DFT results

## Sn2HgBi2 intermetallic in P-1
HSE results
remark: doubtful: it includes the strain energy of another functional's geometry
E_form: 0.11 eV atom⁻¹